First-principles data

crystal	space group	system	theory	remark	result
non-crystalline Ga-Zn oxide of metal composition Ga:Zn = 1:1	-	Ga atom (bonded to 4 O at 1.83 to 1.88 Å) (the lower in coupling of 2 such), undefected host, quenched structure no. 3	r2SCAN with semicore states	such values missed their lab check; a learned potential made the glass	quadrupole coupling C_Q of ⁷¹Ga 11.5 MHz
diamond(100)-(2×1), with one H on each dimer atom, after replacing 7.9 H per nm² by Cl	-	removal of one surface atom as CCl2(g), 1.01 nm² cell	r2SCAN+rVV10	not checked against measurements; an upper bound	removal energy (at the easiest site found, with any ligands taken from the surface) 9.65 eV
the transition state of the gas-phase protolysis Zr(OH)2Cl2 + H2O → Zr(OH)3Cl + HCl	-	singlet path	ωB97X-D3(BJ)	-	Zr-Cl distance (breaking bond) 2.89 Å; Zr-Cl Mayer bond order (breaking bond) 0.33; H-O distance (breaking bond) 1.44 Å; H-O Mayer bond order (breaking bond) 0.19; Zr-O distance (forming bond) 2.05 Å; Zr-O Mayer bond order (forming bond) 0.70
monoclinic O₂Zr	-	Si–Ti defect pair (Si_Zr–Ti_Zr), charge 0, atom: Ti with 7 O at 1.87 to 2.38 Å and 1 Si at 2.87 Å, part of the defect	r2SCAN meta-GGA	-	Bader charge of Ti (ground state) 2.29 e
reaction AlH2(hfac)* → AlH(hfac)* + H* on Cu(111)	-	hfac: hexafluoroacetylacetonate	harmonic transition-state theory on r2SCAN+rVV10//rev-vdW-DF2	the same calculation in rev-vdW-DF2 missed its lab check on barriers; a bond is so stretched that an adsorbate may be little more than its pieces; the saddle is mainly another motion than the bond's breaking	log10 of the forward rate constant in s⁻¹ (200 °C) 12.8; log10 of the forward rate constant in s⁻¹ (300 °C) 12.8; log10 of the forward rate constant in s⁻¹ (400 °C) 12.9
clean Ni(111)	-	ordered monolayer of the thiol C6HF5S (R-SH → RS* + ½ H2, R = pentafluorophenyl), Γ = 3.21 molecules nm⁻², 2/cell	rev-vdW-DF2	-	mean number of bonds to the surface 3 per molecule; mean bond length from the molecule's S to the surface's Ni 2.23 Å
alpha-quartz GeO2	P3121	Al on Ge's site next to P on Ge's site, charge +1, spin 1/2, about C1 symmetry, nucleus: Ge with 4 O at 1.72 to 1.75 Å, 3.48 Å from the atom with the most spin	HSE06 hybrid DFT	HSE06, which gave the structure, may spread the hole too far	quadrupole coupling eQVzz/h of ⁷³Ge 11.6 MHz; field-gradient asymmetry η 0.83; net spin on the atom (in its Voronoi cell) -0.001 electrons; net p spin on the atom (in its PAW sphere) -0.001 electrons
gaseous B(CH2SiMe3)Cl2	-	name: dichloro(trimethylsilylmethyl)borane	binary-encounter-Bethe (BEB) theory on G0W0 levels//ωB97X-D3(BJ)	not checked against measurements	total electron-impact ionization cross section at 12 eV 0.428 Å²; total electron-impact ionization cross section at 15 eV 2.95 Å²; total electron-impact ionization cross section at 20 eV 8.95 Å²; total electron-impact ionization cross section at 30 eV 17.2 Å²; total electron-impact ionization cross section at 50 eV 23.4 Å²; total electron-impact ionization cross section at 70 eV 24.4 Å²
aqueous [TeO(C2HO4)2(OH)3]⁻	-	octahedral, singlet, ligand bound by 2 carboxyl O, protonated at carboxyl O ×2; ligand, in any protonation state: oxalate	ωB97M-V/SMD//B3LYP-D4 with 12 explicit outer waters	-	total intrinsic atomic orbital charge on the outer waters -0.08 e
the gas-phase oxidative addition Ru(cymene) + PH3 → RuH(cymene)(PH2)	-	cymene: p-cymene	ωB97X-D3(BJ)	-	P-H distance (reacting bond in the second reactant) 1.42 Å; P-H Mayer bond order (reacting bond in the second reactant) 0.98; Hirshfeld charge on the P in the second reactant 0.02 e
the reaction HCHO* → CH2* + O* on Ir(111) precovered with 3.1 acac per nm²	-	1.61 nm² cell, acac: acetylacetonate	optB88-vdW//rev-vdW-DF2	the same calculation in rev-vdW-DF2 missed its lab check on clean surfaces' barriers; the layer has a lower arrangement that the search missed; the barrier may be too high, as the path starts above the reactants' lowest state; the search may have missed a lower arrangement of the layer; the clean surface's cell may differ in width	energy of the transition state less that on the clean surface, both relative to the gas 0.87 eV
InP	-	interstitial C (Cᵢ), 1×10²⁰ cm⁻³ of defects in the +2 charge state, neglecting phonon-carrier scattering	HSE06 (partly with r2SCAN force constants) + T-matrix and Boltzmann transport	the same calculation in r2SCAN missed its lab check on dopants that give free carriers; the defect's scattering is probably a little low; from a small supercell, whose images affect the defect strongly	lattice thermal conductivity at 300 K (free paths limited by boundaries to 20 nm) 3.31 W/(m K); lattice thermal conductivity at 300 K (free paths limited by boundaries to 100 nm) 5.98 W/(m K); lattice thermal conductivity at 300 K (free paths limited by boundaries to 1000 nm) 9.27 W/(m K)